We ran transition-state theory on ωB97M-V//r2SCAN+rVV10 with a CCSD(T) cluster correction on the reaction SiHCl(g) + H* → SiH2Cl* (insertion in a surface bond) at a surface Si atom on hydrogen-terminated Si(110) surface (1.25 nm² supercell) (remark: not checked against measurements) and found that its common logarithm of the rate constant in s⁻¹ for the adsorbed reactant to cross the barrier at 800 °C is 11.5 and its common logarithm of the rate constant in s⁻¹ for the adsorbed reactant to cross the barrier at 1000 °C is 11.6.

When the reaction O-SiMe3* + WF6 → O-WF5* + SiMe3F (inhibitor's displacement; following O-H* + SiMe3(NMe2) → O-SiMe3* + HNMe2; the grafted Si is bonded to one O of the surface) on SiO2(101) surface (α-cristobalite) bearing 4.9 OH/nm² as single silanols (1.63 nm² supercell) is calculated with transition-state theory on r2SCAN+rVV10 (remark: not checked against measurements; a higher saddle may lie on the way), the common logarithm of the rate constant in s⁻¹ for the adsorbed reactant to cross the barrier at 300 °C is -4.7 and the common logarithm of the rate constant in s⁻¹ for the adsorbed reactant to cross the barrier at 400 °C is -2.6.

We ran transition-state theory on HSE06-D3(BJ)//r2SCAN+rVV10 on the reaction SiHCl(g) → SiHCl* (addition to dangling bonds; the Si atom bridges the two sites) at the two atoms of one dimer (bare Ge and bare Ge) on otherwise H-covered Si(001)-2×1 (2.36 nm² cell) (remark: r2SCAN+rVV10 missed its lab check on barriers; a barrierless path may exist) and found that its common logarithm of the rate constant in s⁻¹ for the adsorbed reactant to cross the barrier at 400 °C is 11.4, its common logarithm of the rate constant in s⁻¹ for the adsorbed reactant to cross the barrier at 600 °C is 11.7, its common logarithm of the rate constant in s⁻¹ for the adsorbed reactant to cross the barrier at 800 °C is 11.9 and its common logarithm of the rate constant in s⁻¹ for the adsorbed reactant to cross the barrier at 1000 °C is 12.0.